First-principles data

* AuNbRh in I4mm, No. 107: MGGAC calculated E_gap 0.00 eV
* Ag2SbSn in P21/m, No. 11, neutral hydrogen at an interstitial site, 32 atoms per supercell: r2SCAN DOS within ~0.4 eV of E_F 0.342 states/eV per atom
* AlTi2W in P4/mmm, No. 123, gallium replacing aluminum, 1 of 8 replaced: optB86b-vdW (remark: doubtful: it includes the strain energy of another functional's geometry) energy of substitution -0.20 eV
* Ag3Al in C2/m, (100) surface, 8.0 Å film: PET-OMAD-S (machine-learned potential) surface energy σ 1.21 J/m2
* LaMnP2Ru in I-4m2, No. 119: PBEsol compression modulus 123 GPa
* FeTi4Zn in P4/mmm, No. 123, neutral vacancy on the iron sublattice, 24 atoms per supercell: r2SCAN DOS within ~0.4 eV of E_F 0.791 states/eV per atom
* Al2NiRh, (110) film, approximately 12 Å thick: PBEsol lattice parameter a 4.142 Å, length of lattice vector b 5.857 Å, average nearest-neighbour interatomic distance 2.486 Å, thickness d from the bottommost to the topmost atom 10.54 Å
* CdKN3O6 in R3, No. 146, neutral oxygen interstitial, pure-element reservoirs, 33-atom supercell: PBEsol defect formation enthalpy ΔH_f -0.49 eV